We ran r²SCAN+rVV10 on a free-standing (111) film of 6 cation layers cut from monoclinic (P21/c) ZrO2 (bare, doped with 2 La for Zr and 1 O vacancy per 49 Å² cell, dopants in the middle layers) (remark: not checked against measurements) and found that its mean effective coordination number of La is 7.05, its mean bond length of La is 2.447 Å, its mean Bader charge of La is 2.15 e, its shortest distance from La to La is 3.66 Å, its shortest distance from La to O vacancy is 1.83 Å and its mean change in the bond vectors far from the dopants is 0.12 Å.